Compound  Method  Remark  Bond dissociation enthalpy at 298 K [kJ/mol]
the gas-phase reaction CuCl → Cu + Cl  CCSD(T)//PBE0-D3(BJ)  the program warned about an electronic state  363.9